Br atom transfer from adsorbed SiBr4 to the Si-terminated TaSi2(10-12) surface, leaving SiBr3*
functional: RPBE//rev-vdW-DF2
ETS − E(gas-phase reactant): 0.84 eV

the reaction SiH4* → SiH3* + H* on Mo(110) precovered with 2.9 (CH3)3CN per nm², 1.75 nm² cell
functional: RPBE//rev-vdW-DF2
ETS − E(gas-phase reactant): -0.93 eV

NH3* → NH2* + H* on acac-precovered Rh(111) (1.9 acac/nm²), 1.57 nm² cell, acac: acetylacetonate
functional: r²SCAN+rVV10//rev-vdW-DF2
remark: the same calculation in rev-vdW-DF2 missed its lab check on clean surfaces' barriers; any barrier to entering the layer is left out; the slab's lower magnetic state isn't used
ETS − E(gas-phase reactant): 0.16 eV

the reaction SiCl3OCH(CH2N(CH3)2)(CH3)* → SiCl2OCH(CH2N(CH3)2)(CH3)* + Cl* on Si-terminated NiSi2(111)
functional: RPBE//rev-vdW-DF2
ETS − E(gas-phase reactant): 1.29 eV